r²SCAN+rVV10 run on α-cristobalite SiO2(101) with 4.9 single silanols per nm², band of the O-H stretch of hydrogen-bonded OH bonded to Si (one mode per cell) at the reacting site before the step Hf-O-H* + Ti(OMe)4 → Hf-O-Ti(OMe)3* + MeOH (earlier: HfCl4 binds at O-H and loses Cl as HCl, then H2O replaces the grafted group's Cl with OH, releasing HCl (three times)), 1.6 nm² cell (remark: such values missed their lab check in r2SCAN+rVV10) finished: harmonic normal-mode frequency = 3357 1/cm, harmonic vibrational frequency upon H-to-D isotopic substitution = 2453 1/cm